Compound  System  Method  Remark  ΔH_298 with respect to the isolated reactants [kJ mol⁻¹]
entrance-channel complex of the gas-phase PtF₆ + AlH(CH₃)₂ → PtHF₅ + Al(CH₃)₂F exchange reaction  in the S = 1 spin state  r²SCAN-D4//ωB97X-D3(BJ)  not checked against measurements; strong spin-orbit coupling is left out  -413.1
pre-reactive complex for the oxidative addition reaction Co(CO)₂(NO) + NH₃ → CoH(NH₂)(CO)₂(NO) in the gas phase  singlet state  PW6B95-D3(BJ)//ωB97X-D3(BJ)  not checked against measurements; spin-contaminated  -85.8
product complex of the gas-phase abstraction MoH2Cp2 + O → MoHCp2 + OH  in the S = 1 spin state  r²SCAN-D4//ωB97X-D3(BJ)  not checked against measurements  -375.4
the reactant complex of the gas-phase reaction Si(CH3)2(N(CH3)2)2 + cyclo[OSiH2OSiH2] → Si(CH3)2(N(CH3)2)(OSiH2OSiH2N(CH3)2)  singlet; second reactant: a molecular model of a siloxane ring of two Si; surface modeled: silica  ωB97M-V//ωB97X-D3(BJ)  not checked against measurements  -57.6
an intermediate of the gas-phase ligand exchange ScBr3 + AlI3 → ScBr2I + AlBrI2  singlet, with both the old and the new bonds  PBE0-D3(BJ)//ωB97X-D3(BJ)  not checked against measurements  -150.9
reactant complex of the gas-phase ligand exchange Ru(MeCp)2 + AlH3 → RuH(MeCp) + AlH2(MeCp)  singlet state  PW6B95-D3(BJ)//ωB97X-D3(BJ)  not checked against measurements  -43.7
product complex of the gas-phase silylation MoO2(acac)2 + Si2H6 → MoO2(SiH3)(acac) + SiH3OC(CH3)(CHC(CH3)(O))  singlet; acac: acetylacetonate  ωB97M-V//ωB97X-D3(BJ)  not checked against measurements  -3.3
the reactant complex of the gas-phase reaction Hf(N(CH3)2)3Cp + C6H5OH → Hf(OC6H5)(N(CH3)2)2Cp + HN(CH3)2  singlet; second reactant: a molecular model of a phenolic hydroxyl; surface modeled: an oxidised carbon mask, or a resist  ωB97M-V//ωB97X-D3(BJ)  not checked against measurements  -44.6
reactant complex (RC) of the protolysis CuCl(g) + HI(g) → CuI(g) + HCl(g)  singlet state  ωB97M-V//ωB97X-D3(BJ)  not checked against measurements  -89.3
product complex of the gas-phase ligand exchange SiHCl3 + Al(N(CH3)2)3 → SiHCl2N(CH3)2 + Al(N(CH3)2)2Cl  singlet state  ωB97M-V//ωB97X-D3(BJ)  not checked against measurements  -170.5
product complex of the gas-phase reaction SiCl3(CH2CH2CH3) + Si(OH)3(Si(OH)3) → Si(OH)3(SiCl2(CH2CH2CH3)) + SiCl(OH)3  singlet; second reactant: a molecular model of an oxygen vacancy, which is an Si-Si bond; surface modeled: silica  PW6B95-D3(BJ)//ωB97X-D3(BJ)  not checked against measurements  -67.8
intermediate complex in the ligand exchange TiI₄ + Al(CH₃)₃ → Ti(CH₃)I₃ + Al(CH₃)₂I in the gas phase  total spin 0, having both the existing and the new bonds  ωB97M-V//ωB97X-D3(BJ)  not checked against measurements  -19.1
reactant complex of the gas-phase ligand exchange Cu(iPr-amd) + AlH(CH3)2 → CuH + Al(iPr-amd)(CH3)2  singlet; iPr-amd: N,N'-diisopropylacetamidinate  ωB97M-V//ωB97X-D3(BJ)  not checked against measurements  -233.6
the reactant complex of the gas-phase ligand exchange SiH3N(CH3)2 + Al(CH3)3 → SiH2(CH3)(N(CH3)2) + AlH(CH3)2  singlet  PW6B95-D3(BJ)//ωB97X-D3(BJ)  not checked against measurements  -91.6
the reactant complex of the gas-phase oxidative addition Pt(CH3)2 + CH3OH → PtH(CH3O)(CH3)2  singlet  r²SCAN-D4//ωB97X-D3(BJ)  not checked against measurements  -58.7
an intermediate of the gas-phase ligand exchange WF6 + Al(N(CH3)2)3 → W(N(CH3)2)F5 + Al(N(CH3)2)2F  singlet, with both the old and the new bonds  ωB97M-V//ωB97X-D3(BJ)  not checked against measurements  -120.4
reactant complex of the gas-phase ligand exchange AlH(CH3)2 + SiH3N(CH3)2 → AlH(N(CH3)2)(CH3) + SiH3CH3  singlet state  r²SCAN-D4//ωB97X-D3(BJ)  not checked against measurements  -101.1
prereaction complex for the insertion WOF₄(g) + SiCl₂(g) → WO(SiCl₂F)F₃(g)  singlet state  PW6B95-D3(BJ)//ωB97X-D3(BJ)  not checked against measurements  -40.1
reactant complex of the gas-phase ligand exchange Mo(CH2CHCH2)Cp(CO)2 + AlH3 → MoH(CH2CHCH2)(CO)2 + AlH2Cp  singlet state  PBE0-D3(BJ)//ωB97X-D3(BJ)  not checked against measurements  -61.5
reactant complex (RC) of the protolysis Al(CH₃)₂Cl(g) + H₂O₂(g) → Al(CH₃)₂(OOH)(g) + HCl(g)  singlet state  PW6B95-D3(BJ)//ωB97X-D3(BJ)  not checked against measurements  -80.7
the product complex of the gas-phase ligand exchange Mo(CH2CHCH2)Cp(CO)2 + BH3 → MoHCp(CO)2 + BH2CH2CHCH2  singlet  ωB97M-V//ωB97X-D3(BJ)  not checked against measurements  -80.0
reactant complex of the gas-phase ligand exchange Mo(CH2CHCH2)Cp(CO)2 + Al(CH3)3 → Mo(CH2CHCH2)(CH3)(CO)2 + Al(CH3)2Cp  singlet state  PW6B95-D3(BJ)//ωB97X-D3(BJ)  not checked against measurements  -50.8
intermediate of the gas-phase reaction Hf(MeCp)2(CH3)2 + HOSiH2OSiH2OH → Hf(OSiH2OSiH2OH)(MeCp)(CH3)2 + MeCpH  singlet, whose only reacting bonds are the old H-O and the new Hf-O and the new H-C; path: direct proton transfer from the second OH; second reactant: a molecular model of a pair of neighbouring silanols; surface modeled: silica; MeCpH: 1-methylcyclopentadiene  PBE0-D3(BJ)//ωB97X-D3(BJ)  not checked against measurements  -51.6
reactant complex for Al(CH₃)₃ + cyclo[OSiH₂OSiH₂OSiH₂] → Al(OSiH₂OSiH₂OSiH₂CH₃)(CH₃)₂ in the gas phase  singlet; second reactant: a molecular model of a siloxane ring of three Si; surface modeled: silica  r²SCAN-D4//ωB97X-D3(BJ)  not checked against measurements  -57.8